{"formula": "otherwise unpassivated GaN(10-10) surface", "case": "reaction CH3* + H* → CH2* + H2(g) (elimination from an adsorbed fragment; the group's H leaves with the other site's H) at two bonded surface atoms (Ga-CH3 and N-H), 1.32 nm² simulation cell", "xc": "HSE06-D3(BJ)//r²SCAN+rVV10", "remark": "not checked against measurements; other bonds change too", "reverse activation barrier measured from the adsorbed final state [eV]": 2.09}
{"formula": "amorphous InGaZnO4 with 6.9 OH per nm²", "case": "reaction O-H* + O-Hf(NMe2)3* → (O)2Hf(NMe2)2* + HNMe2 (later ligand exchange; following O-H* + Hf(NMe2)4 → O-Hf(NMe2)3* + HNMe2; the grafted Hf is bonded to one O and one OH of the surface), 1.16 nm² cell", "xc": "rev-vdW-DF2//r²SCAN+rVV10", "remark": "r2SCAN+rVV10 missed its lab check on barriers; a lower path may exist; may be largely strain; one patch of a glass that a learned potential made; other bonds change too", "reverse activation barrier measured from the adsorbed final state [eV]": 0.75, "energetic span δE, max(E_j − E_i) with state j after state i, desorption included [eV]": 0.82}